compound	space group	system	theory	result
MnCdV2O7	C2	-	DFT (LDA)	electron effective mass m* 2.32 m0
monoclinic Mg2CdHg2S2Te3	Cm	(010) slab, film 8.7 angstroms in thickness	DFT-r2SCAN	EA 3.78 eV
monoclinic Ga3Te2Se	C2/m	-	PET-MAD-S 1.6+D3(BJ) (machine-learned potential)	V/N 29.0 Å³/atom
orthorhombic ordered Ge0.5Si0.5O2	C222_1	(110) slab, film 15.2 angstroms in thickness	vdW-DF-cx	ionization energy 8.23 eV